amorphous Ga-Zn oxide (Ga:Zn = 2:1), Zn atom (bonded to 4 O at 1.91 to 2.07 Å), defect-free, quenched sample 8 by r2SCAN with semicore states (remark: such values missed their lab check; a learned potential made the glass) -> ⁶⁷Zn quadrupolar coupling constant C_Q -14.8 MHz